{"formula": "As vacancy close to the GaAs(110)/HfO2 interface", "case": "distance into GaAs from interface 1 of 0.9 Å, interface 1 being the upper (110) face of GaAs against HfO2, neighbours 3 Ga + 1 Hf", "xc": "TASK", "remark": "one site in one model; a metastable level in HSE06; includes a wider rearrangement of the stack; the defect moves or rebonds away from this site; not converged with the cell's size; the same calculation in HSE06 missed its lab check", "transition level above valence band of GaAs (-1/-2) [eV]": 1.08}
{"formula": "As vacancy near the interface of Al0.25Ga0.75As strained in-plane to the GaAs(001) lattice", "case": "Al0.25Ga0.75As side of interface 1, d = 5.0 Å, NN = 1 Al + 3 Ga", "xc": "DFT-HSE06", "remark": "one site in one model; a metastable level; this method missed its lab check", "transition level above valence band of GaAs (+3/+2) [eV]": 0.03, "transition level below conduction band of GaAs (+3/+2) [eV]": 1.21, "transition level above valence band of Al0.25Ga0.75As (+3/+2) [eV]": 0.17, "transition level below conduction band of Al0.25Ga0.75As (+3/+2) [eV]": 1.40}